Computed values

DFT-LDA run on PtGeS₂Se (C2/m), S_Ge⁰ defect, 30-atom cell finished: computed maximum gap around the Fermi energy = 0.474 eV, computed E_LUMO − E_HOMO = 0.474 eV